Calculated properties

formula, space group, theory, result, lab value
yttrium monoaluminate, No. 62, HSE06 hybrid DFT, theoretical least direct gap 7.37 eV, -
BeSiAsP, No. 24, HSE06 hybrid DFT, theoretical least direct gap 1.72 eV, -
ZrWO4, No. 141, r2SCAN+U, theoretical least direct gap 3.07 eV, -
Tl2SnS3, Cmcm, HSE06 hybrid DFT, theoretical least direct gap 1.70 eV; theoretical band gap with spin-orbit coupling 1.54 eV; density 5.91 g/cm³; energy above competing phases 9 meV/atom, "Tl2SnS3 (monoclinic, C2/m): band gap 1.44 eV, density 6.3 g/cm³ (calculated from lattice parameters, X-ray density)"